Calculated properties

Calculations on the (010) surface of Ag2MgGeS4 (Pmn21) (ending in Ag2S2 over GeS, from the bulk band edges) with r2SCAN meta-GGA yield an electron affinity of 4.23 eV.
With r2SCAN with HSE06 band edges, we obtain for F_O in BaMo4O8(PO4)2 (No. 121) (on the 8i (0.14, 0.14, 0.22) site) (remark: further charges may be stable) an emission width at 300 K (electron capture at charge +1) of 0.61 eV.
With r2SCAN+rVV10, we obtain for the (021) surface plane of TaSe5 (No. 63) (Se termination above Se and Se) an outer atoms move out from slab middle (Se) of 0.21 Å.
Calculations on MgTi3V5O16 (No. 1) with r2SCAN meta-GGA yield a magnetisation of 0.30 T and a spin polarisation at Fermi level of 100 %.
Calculations on Ho on Ca's site in Sr6CaZr(BO3)6 (R-3) with r2SCAN with HSE06 band edges (remark: further charges may be stable) yield a unpaired electrons outside 4f shells (charge +1) of 0.00 and a unpaired electrons outside 4f shells (charge 0) of 1.
Calculations on a randomly substituted solid solution of PbTe0.371Se0.629 (No. 225) with r2SCAN+rVV10 yield a mixing energy of 13.9 meV/atom, an interaction parameter of 0.119 eV per shared site, a density of 8.19 g/cm³ and a volume above Vegard's law of 0.1 %.
Calculations on Sn_Bi in BiCuPtS3 (No. 19) with r2SCAN with HSE06 band edges yield a transition level above valence band (0/-1) of 0.08 eV and a transition level below conduction band (0/-1) of 1.19 eV.
With r2SCAN meta-GGA, we obtain for the (001) surface of NbPd2 (Immm) (ending in Pd over Nb) a work function of 4.74 eV.
Calculations on the (011) surface plane of Y2SiO4S (No. 57) (O termination above S, from the bulk band edges) with HSE06 hybrid DFT yield an electron affinity of 1.53 eV.
Calculations on the (100) surface plane of SrTm2S4 (No. 62) (Sr termination above S, from the bulk band edges) with r2SCAN meta-GGA (remark: 4f levels left out) yield an electron affinity of 2.63 eV.
Calculations on DyErGeCl2 (P3m1) with HSE06 hybrid DFT (remark: 4f levels left out) yield a calculated layer band gap of 0.47 eV.
With PBE0, we obtain for the Na_Zn–In_Zn complex in zinc(II) oxide (remark: a level of Na_Zn may be missing) a binding energy (positive if they attract) (In_Zn(+1) + Na_Zn(-1) → In_Zn–Na_Zn(0)) of 0.50 eV.
Calculations on MgF2 (Pbcn) with r2SCAN with HSE06 band edges (remark: only lower bounds) yield a p type limit above valence band of -0.04 eV and a n type limit below conduction band of 0.00 eV.
With r2SCAN+rVV10, we obtain for BaSr3Ir2 (No. 12) an exfoliation energy of 48.3 meV/Å², an exfoliation energy of 224 meV/atom, a layer states at Fermi level of 0.57 per eV per atom, a layer work function of 2.85 eV and a layer net moment of 0.76 μB per formula unit.
Calculations on Al migration by the interstitial mechanism in HfZrO4 (Pc) (ordered ferroelectric, charge +3) with HSE06 hybrid DFT yield a migration barrier (along [1 0 0]) of 2.36 eV.
With r2SCAN+rVV10 with HSE06 band edges, we obtain for F_S in SiSeS (No. 12) (at the chemical potential limit most favorable to the defect) a formation energy with Fermi level at valence band top (charge +1) of 0.59 eV, a formation energy with Fermi level at valence band top (charge 0) of 1.73 eV and a formation energy with Fermi level at valence band top (charge -1) of 3.82 eV.
With r2SCAN meta-GGA, we obtain for the (111) surface plane of C15b YMgNi4 (half a plane of Ni termination above Y and, on the other side, half a plane of Ni termination above Mg) a mean surface energy of 1.92 J/m² and a mean tensile surface stress averaged over directions of 2.5 N/m.
With r2SCAN meta-GGA, we obtain for the (001) surface plane of TbRhIn5 (No. 123) (2 In termination above Rh and, on the other side, TbIn termination above 2 In) a mean surface energy of 0.96 J/m² and a mean tensile surface stress averaged over directions of 1.5 N/m.
Calculations on the (103) surface of Mg4Ag3 (I4/mmm) (ending in half a plane of Ag over Mg, Mg, Ag and Ag) with r2SCAN meta-GGA yield an outer atoms move out from slab middle (Ag) of -0.29 Å.
With r2SCAN+rVV10, we obtain for the (001) surface plane of stannite Ag2CdGeSe4 (No. 121) (half a plane of Ag termination above 2 Se, from the bulk band edges) an electron affinity of 4.83 eV.
Calculations on Vac_Sb in GeSb2Se4 (No. 166) with HSE06 hybrid DFT yield a transition level above valence band (0/-1) of 0.00 eV, a transition level below conduction band (0/-1) of 0.41 eV, a transition level above valence band (-1/-2) of 0.00 eV, a transition level below conduction band (-1/-2) of 0.41 eV, a transition level above valence band (-2/-3) of 0.00 eV and a transition level below conduction band (-2/-3) of 0.41 eV.
With HSE06 hybrid DFT, we obtain for S vacancy in Mg5Se4S (Immm) (remark: further charges may be stable) a transition level above valence band (+2/+1) of 1.96 eV, a transition level below conduction band (+2/+1) of 0.73 eV, a transition level above valence band (+1/0) of 2.13 eV and a transition level below conduction band (+1/0) of 0.56 eV.
With r2SCAN with HSE06 band edges, we obtain for O_F in cubic scandium trifluoride a zero phonon line (electron capture at charge 0) of 4.65 eV, a relaxation energy (electron capture at charge 0) of 2.07 eV, a mean phonon energy (electron capture at charge 0) of 54 meV, a lower bound on the Huang Rhys factor (electron capture at charge 0) of 38.5, a classical barrier to nonradiative capture (electron capture at charge 0) of 0.80 eV and an emission peak if radiative (electron capture at charge 0) of 2.57 eV.
Calculations on the In_Cd–As_Te complex in cadmium telluride with HSE06 hybrid DFT yield a net spin moment (charge 0) of 0 μB.